When beryllium (Be) in P6₃/mmc (under uniaxial tension along [101̄0], all other stress components relaxed) is calculated with r²SCAN, the min. Be-Be distance at max. stress (neighbors defined at zero strain) is 2.24 Å and the longest Be–Be bond length at peak stress (bonds as defined in the unstrained crystal) is 2.61 Å.